We ran r2SCAN on an interstitially incorporated N₂ molecule in amorphous indium-zinc oxide (In:Zn molar ratio of 1:5) (at a site beside a void where it rests at charge 0 as an N2 molecule, with N bonded to no metal, and N bonded to Zn at 2.23 Å, Fermi level at the conduction band minimum, against N2 gas) (remark: a learned potential made the glass; not checked against measurements; without dispersion; one site in one model; includes a lasting rearrangement of the glass) and found that its formation energy at charge 0 is 0.86 eV.

We ran r2SCAN on extra O atom at an interstitial site near the amorphous HfO₂/amorphous Al₂O₃ interface (4.9 Å into the amorphous Al2O3 from interface 1, bonded to 2 Al + 1 O at charge 0, bonded to 3 Al at charge -2, Fermi level at the VBM of amorphous HfO2, against O2 molecules) (remark: one site in one model; not converged with the cell's size; not checked against measurements) and found that its formation energy of the defect with charge q = 0 is 0.94 eV.

We ran optB88-vdW//rev-vdW-DF2 on Al(Me-amd)(CH3) adsorbed on Al-terminated Ni2Al3(10-11) (Me-amd: N,N'-dimethylacetamidinate) (remark: the same calculation in rev-vdW-DF2 missed its lab check) and found that its formation energy w.r.t. Al(s) + CH₄(g) + NH₃(g) + H₂(g) is 1.41 eV.

When the CH₂CH₂CH₂CH₂CH₂CH₂CH₂CH ring adsorbed on Pt(111) is calculated with r2SCAN+rVV10//rev-vdW-DF2 (remark: the same calculation in rev-vdW-DF2 missed its lab check), the ΔE_form (ref. CH₄(g) and H₂(g)) is 5.51 eV.

When SiF₃ adsorbed on Ru/Si-terminated CsCl-type RuSi(110) precovered with 14.4 Si per nm² (0.97 nm² cell) is calculated with rev-vdW-DF2 (remark: this method missed its lab check on clean surfaces), the ΔEf (vs. HF(g), SiH₄(g), H₂(g)) is -4.20 eV and the adsorption energy penalty vs. the clean surface (positive = weaker binding) is 0.64 eV.

When Rh(C2H4)2Cp adsorbed on Rh(211) precovered with 11.2 H per nm² (1.78 nm² cell) is calculated with r2SCAN+rVV10//rev-vdW-DF2 (remark: the same calculation in rev-vdW-DF2 missed its lab check on clean surfaces; the slab's lower magnetic state isn't used), the formation energy (against Rh(C2H4)2Cp(g)) is -2.90 eV and the adsorption energy penalty vs. the clean surface (positive = weaker binding) is 0.60 eV.

When Zr(cyclo[C(CH3)CHCCHCH])(MeCp) adsorbed on Al-terminated D023-ZrAl3(110) is calculated with optB88-vdW//rev-vdW-DF2 (remark: the same calculation in rev-vdW-DF2 missed its lab check; an adsorbate's ring lies on the surface, and has nearly left its metal), the formation energy referenced to solid Zr and gas-phase CH₄ and H₂ is 9.42 eV.

When the C interstitial near the SiO₂/4H-SiC(112̄0) interface (0.7 Å into the amorphous SiO2 from interface 2, bonded to 1 C + 1 O at charge +2, bonded to 1 O + 2 Si at charge -2, Fermi level at the VBM of 4H-SiC, against graphite) is calculated with r2SCAN (remark: one site in one model; not checked against measurements), the formation energy of the defect with charge q = +2 is 0.16 eV.

When SiH₂CH₃ on Co/Si-terminated CoSi(100) with preadsorbed acac (2.6 nm⁻²) (1.56 nm² cell, acac: acetylacetonate) is calculated with optB88-vdW//rev-vdW-DF2 (remark: the same calculation in rev-vdW-DF2 missed its lab check on clean surfaces), the ΔEf (vs. CH₄(g), SiH₄(g), H₂(g)) is 0.19 eV.

We ran HISS on In-site As near the HfO₂/InAs(001) interface with indium-terminated InAs (0.9 Å into the InAs from interface 2, the lower cation-terminated (001) face of InAs against HfO2, at a site bonded to 2 As + 2 O, Fermi level at the VBM of InAs, against grey As and tetragonal In) (remark: one site in one model; a hybrid's energy for a metal is a doubtful reference; not checked against measurements) and found that its formation energy of the defect with charge q = +2 is -0.11 eV, its formation energy of the defect with charge q = +1 is 0.83 eV and its formation energy of the defect with charge q = 0 is 1.57 eV.

When N_O near the Al₂O₃/Al₀.₂₅Ga₀.₇₅N(0001) interface (2.8 Å into the amorphous Al2O3 from interface 1, the Ga face, (0001), of Al0.25Ga0.75N against Al2O3, at a site bonded to 4 Al, Fermi level at the VBM of Al0.25Ga0.75N, against N2 molecules and O2 molecules) is calculated with HISS (remark: one site in one model; not checked against measurements), the formation energy of the defect with charge q = +3 is 0.97 eV, the formation energy of the defect with charge q = +2 is 1.96 eV, the formation energy of the defect with charge q = 0 is 5.78 eV and the formation energy of the defect with charge q = -1 is 7.18 eV.

We ran HISS on an H atom in an interstitial position near the boundary between orthorhombic HfO₂(100) and amorphous SiO₂ (6.4 Å into the amorphous SiO2 from interface 1, bonded to 1 O at charge +1, bonded to 1 Si at charge -1, Fermi level at the VBM of orthorhombic HfO2, against H2 molecules) (remark: one site in one model; not checked against measurements) and found that its formation energy of the defect with charge q = +1 is -3.07 eV.

When atomic P on the mixed Al/Ru-terminated RuAl(110) surface is calculated with rev-vdW-DF2 (remark: this method missed its lab check), the ΔE_form (ref. PH₃(g) and H₂(g)) is -2.03 eV.

We ran rev-vdW-DF2 on C₂H₅ on CH₂CHCH₂-precovered Ru(0001) (2.9 CH₂CHCH₂/nm²) (1.02 nm² cell) (remark: this method missed its lab check on clean surfaces) and found that its ΔE_form (ref. CH₄(g) and H₂(g)) is 0.98 eV and its adsorption energy penalty vs. the clean surface (positive = weaker binding) is 0.24 eV.

When adsorbed CH₂CHCHC on the Al/Cu-terminated (001) facet of the η2 phase of CuAl (lattice parameters a > c > b) is calculated with rev-vdW-DF2 (remark: this method missed its lab check), the ΔE_form (ref. CH₄(g) and H₂(g)) is 4.60 eV.

We ran rev-vdW-DF2 on SiH₃SiHSiH₃(ads) on Mo₃Si(110) with Si termination and a precoverage of 8.9 Si/nm² (1.35 nm² cell) (remark: this method missed its lab check on clean surfaces) and found that its ΔE_form (ref. SiH₄(g) and H₂(g)) is -1.00 eV.